Calculated properties

[ωB97M(2)//PBE0-D3(BJ)] the gas-phase reaction AlH2(hmds) → AlH + SiMe3(NHSiMe3), hmds: bis(trimethylsilyl)amido (remark: not checked against measurements): single-step barrier height in enthalpy at 298 K = 298.9 kJ/mol
[r2SCAN-D4//ωB97X-D3(BJ)] the gas-phase ligand exchange Ru(C2H5)Cp(CO)2 + AlH3 → RuHCp(CO)2 + AlH2(C2H5) (remark: not checked against measurements): enthalpy of activation at 298 K (singlet pathway, from separated reactants) = 88.0 kJ/mol
[ωB97M-V//PBE0-D3(BJ)] gas-phase reaction Ru(hfac)2 + H2O → Ru(OH)(hfac) + Hhfac, hfac: hexafluoroacetylacetonato (remark: not checked against measurements; the saddle lies below the separated products; a lower saddle may have been missed; the barrier from the reactants' complex may be much higher): single-step enthalpy barrier at 298 K from separated reactants = 141.5 kJ/mol, Gibbs free energy of activation at 298 K and 1 bar (one step, relative to separated reactants) = 187 kJ/mol, Gibbs free energy of activation at 500 K and 1 bar (one step, relative to separated reactants) = 218 kJ/mol, Gibbs free energy of activation at 700 K and 1 bar (one step, relative to separated reactants) = 248 kJ/mol
[PBE0-D3(BJ)//ωB97X-D3(BJ)] reaction of CuCl with Si2H6 to form Cu(SiH3) and SiH3Cl in the gas phase (remark: not checked against measurements; the saddle lies below the separated products): enthalpy of activation at 298 K (singlet pathway, from separated reactants) = -31.5 kJ/mol